| compound | space group | system | functional | remark | result |
|---|---|---|---|---|---|
| α-aluminum oxide | - | interstitial O, charge -2, atom: Al with 7 O at 1.82 to 2.36 Å, 1.9 Å from the defect | PBEsol ΔSCF on r2SCAN geometries | such values missed their lab check, which had only other elements | change in aluminum 2p binding energy from its perfect-crystal value -0.59 eV |
| wurtzite AlN | P63mc | Zn on Al's site next to a vacancy of N, charge 0, atom: Al with 3 N at 1.87 to 1.88 Å, 1.9 Å from the defect | r2SCAN ΔSCF | such values missed their lab check, which had only other elements | change in aluminum 2p binding energy from its perfect-crystal value 0.24 eV; initial-state contribution to the Al 2p core-level shift relative to the perfect crystal 0.67 eV; core-hole screening component of the aluminum 2p XPS chemical shift vs. the defect-free crystal -0.43 eV |
| amorphous HfO2 on amorphous Al2O3 | - | Al atom (bonded to 4 O at 1.77 to 1.86 Å; 0.9 Å into the amorphous Al2O3 from the interface) in a stack | PBEsol ΔSCF on HSE06 geometries | atoms' shifts narrowly missed their lab check; one small model of the interface; the frozen core made Al's shifts 12% off in test molecules | Al 2p binding energy shift relative to the average inside the amorphous Al2O3 0.14 eV; initial-state Al 2p CLS (vs. a-Al2O3 interior average) 0.35 eV; final-state (relaxation) component of the Al 2p chemical shift referenced to the mean peak position inside the amorphous Al2O3 -0.21 eV |
| amorphous Al2O3 capped with amorphous ZrO2 | - | Al atom (bonded to 4 O at 1.71 to 1.78 Å; 0.2 Å into the amorphous Al2O3 from the interface) in a stack | PBEsol ΔSCF on HSE06 geometries | atoms' shifts narrowly missed their lab check; one small model of the interface; the frozen core made Al's shifts 12% off in test molecules | Al 2p binding energy shift relative to the average inside the amorphous Al2O3 -0.58 eV; initial-state Al 2p CLS (vs. a-Al2O3 interior average) -0.31 eV; final-state (relaxation) component of the Al 2p chemical shift referenced to the mean peak position inside the amorphous Al2O3 -0.27 eV |